Crystal & Space group & Case & Functional & Result \\
\hline
CaHfAg2Sb4 & P4mm & neutral Sb interstitial, 32-atom cell, from the pure elements & PET-OMat-S (machine-learned potential) & formation energy E_f 2.6 eV \\
ZnNi2Co & R-3m, rhombohedral & (11-20) facet, 6.3 Å film & r²SCAN & density of states within about 0.2 eV of the Fermi energy 0.748 states/eV per atom; spin polarization around the Fermi energy -60.18 %; maximum local spin moment 2.112 μ_B \\
ZnKB3O6 & P-1, triclinic & - & GW (G0W0@r²SCAN) & calculated widest DOS gap near the Fermi level E_F 7.248 eV; calculated HOMO-LUMO energy gap ΔE_HL 7.248 eV \\
Ti2Pd2Sn & R-3m & - & r²SCAN & formation energy from the elements -0.6 eV atom⁻¹ \\